At the HSE level, a Fe-for-Al substitution in aluminium nitride (charge +1, spin 2, about C3v symmetry, nucleus: Al with 4 N at 1.89 to 1.90 Å, 4.36 Å from the atom with the most spin, mean of 3 alike) (remark: the isotropic part lacks core polarization) shows a ²⁷Al isotropic hyperfine coupling constant of 0.14 MHz and an axial part b of the aluminum-27 hyperfine interaction (A∥ = A_iso + 2b) of 0.26 MHz. At the r2SCAN on HSE06 geometries level, F on O's site next to F on O's site in α-Al2O3 (space group R-3c) (charge -1, spin 1/2, about C1 symmetry, nucleus: Al with 5 O at 1.89 to 2.07 Å, 2.61 Å from the atom with the most spin) (remark: this charge is never the stable one; the isotropic part lacks core polarization) shows a ²⁷Al isotropic hyperfine coupling constant of 580 MHz and an axial part b of the aluminum-27 hyperfine interaction (A∥ = A_iso + 2b) of 19.9 MHz.